Simulation summary

## interstitial O near a-SiO2 on a-InGaZnO4, model 2, 4.0 Å deep in a-InGaZnO4 from interface 2, coordination 2 In + 1 Zn (q = +2), 2 In + 1 Zn (q = -2)
r2SCAN results
remark: one site in one model; a metastable level in HSE06; the glass itself may hold the carrier; the defect moves or rebonds away from this site; not converged with the cell's size; its depth differs with its charge; the same calculation in HSE06 missed its lab check
transition level above valence band of amorphous InGaZnO4 (0/-1): 1.46 eV
transition level above valence band of amorphous InGaZnO4 (-1/-2): 0.47 eV

## extra O atom at an interstitial site near the amorphous Al2O3/amorphous InGaZnO4 interface, 4.4 Å inside a-InGaZnO4 from interface 1, coordinated by 2 O (q = +2) or by 2 Ga and 1 Zn (q = -2)
TASK results
remark: one site in one model; one charge is only metastable; the glass itself may hold the carrier; includes a wider rearrangement of the stack; its depth differs with its charge; the same calculation in HSE06 missed its lab check
transition level above valence band of amorphous InGaZnO4 (+2/+1): -0.16 eV

## extra O atom at an interstitial site near the amorphous HfO2/amorphous InGaZnO4 interface, a-HfO2, 0.5 Å from interface 1, bonding 1 O + 1 Zn (charge +2) / 1 Hf + 1 In + 1 Zn (charge -2)
r2SCAN results
remark: one site in one model; one charge is only metastable; its depth differs with its charge; the same calculation in HSE06 missed its lab check
transition level above valence band of amorphous InGaZnO4 (0/-1): 1.53 eV